Formula; Space group; Case; lab value; Functional; Remark; IP [eV]
ordered AlSe0.5S0.5; R3m; atomically thin sheet, number of layers: 4; -; HSE06+D3(BJ); doubtful; 6.01
MoSSe; P3m1; atomically thin sheet, 1-layer-thick film; -; r2SCAN+rVV10; doubtful; 5.51
BaPbSn2F8; -; neutral vacant F site (Vac_F) (site 4 of 4) in a sheet, 24 atoms per supercell; -; DFT (PBEsol); doubtful; 3.29
Hf3S4Se2; Cm; atomically thin sheet, number of layers: 2; -; r2SCAN meta-GGA; doubtful; 6.13
InAlAsSb(11-20); R3m; film thickness 6.5 Å; -; DFT (PBEsol); -; 4.96
titanium dioxide(010); Pnma; film thickness 3.8 Å; TiO2 (phase not stated): ionisation energy 7.3 eV; HSE06 hybrid DFT; -; 8.91
GeSiN2O(010); Cm; film thickness 7.5 Å; -; HSE03; -; 7.23
CdMnTe2(11-20); P-3m1; film thickness 4.1 Å; -; DFT (PBEsol); -; 4.98